Calculated properties

NaCl-type ZnO with 16.7% Na and 16.7% Ga substitution on the cation sublattice, stress-free, one quasi-random Zn32Na8Ga8O48 cell | r2SCAN+rVV10 (remark: the same calculation in HSE06 missed its lab check) | computed band gap (counting any defect levels) 1.78 eV
Hf$_{0.25}$Zr$_{0.75}$O$_2$:Sc (Pca2₁, 12.5% cation-site substitution, 3.12% of O sites vacant for charge balance), stress-free, one quasi-random Zr21Hf7Sc4O62 cell | DFT-PBEsol (remark: not checked against measurements) | computed band gap (counting any defect levels) 3.62 eV
NaCl-type AlN with 4.17% Li and 8.33% Si substitution on the cation sublattice, stress-free, one quasi-random Al42Si4Li2N48 cell | HSE06 on r2SCAN+rVV10 geometries (remark: this method missed its lab check) | computed band gap (counting any defect levels) 5.07 eV
rutile-structured TiO$_2$ with Ti-site co-substitution of 1 Y and 1 V per 16-f.u. supercell, lowest arrangement found, stress-free, space group P1 | HSE06 on r2SCAN+rVV10 geometries (remark: not checked against measurements; the rutile cell can't hold a distortion that may lower it) | computed band gap 3.14 eV
layered hexagonal phase of ZnO containing sodium at 4.17% and aluminum at 4.17% of the cation sites, constrained to stay flat, stress-free, one quasi-random Zn44Na2Al2O48 cell | r2SCAN+rVV10 (remark: the same calculation in HSE06 missed its lab check) | computed band gap (counting any defect levels) 1.40 eV
bilayer of BiTeCl (Te-Bi-Cl from the bottom) on BiTeCl (Cl-Bi-Te from the bottom) in AcB CbA stacking, sites lettered from the bottom, anions in capitals | HSE06 on r2SCAN+rVV10 geometries (remark: not checked against measurements) | computed band gap 1.94 eV
polar orthorhombic HfO$_2$ (space group Pca2_1) with 12.5% of the cations replaced by Sc and 6.25% by Mo, stress-free, one quasi-random Hf26Sc4Mo2O64 cell, uniform polarization reversal with oxygen crossing the cation planes, through Pbcm | HSE06 on r2SCAN+rVV10 geometries | computed band gap (at the transition state) 2.49 eV
ZrO$_2$:La (Pca2₁, 6.25% cation-site substitution, 1.56% of O sites vacant for charge balance), (001) film at +2% biaxial strain, one quasi-random Zr30La2O63 cell, lowest unconstrained path found for polarization reversal in 32 formula units | HSE06 on r2SCAN+rVV10 geometries | computed band gap (at the transition state) 5.03 eV
AlN in the zinc blende structure with calcium occupying 6.25% of the cation sites and compensating vacancies at 2.08% of the nitrogen sites, stress-free, one quasi-random Al45Ca3N47 cell | DFT (LDA) (remark: the same calculation in HSE06 missed its lab check) | computed band gap (counting any defect levels) 0.61 eV
orthorhombic Pca21 HfO$_2$ in which La takes 12.5% of the metal sites by filling one adjacent metal plane after another normal to the a axis and 3.12% of the O atoms are removed to balance the charge, stress-free, Hf28La4O62 cell | DFT-PBEsol (remark: not checked against measurements) | computed band gap (counting any defect levels) 3.77 eV
monoclinic P21/c HfO$_2$ co-doped with Si (3.12%) and Ti (3.12%) on the cation sublattice, stress-free, one quasi-random Hf30SiTiO64 cell | HSE06 on r2SCAN+rVV10 geometries (remark: not checked against measurements) | computed band gap (counting any defect levels) 4.68 eV
antipolar orthorhombic Pbca Hf$_{0.25}$Zr$_{0.75}$O$_2$ with a calcium cation fraction of 6.25% and a compensating oxygen-vacancy concentration of 3.12% of O sites, stress-free, one quasi-random Zr23Hf7Ca2O62 cell | HSE06 on r2SCAN+rVV10 geometries (remark: not checked against measurements) | computed band gap (counting any defect levels) 5.17 eV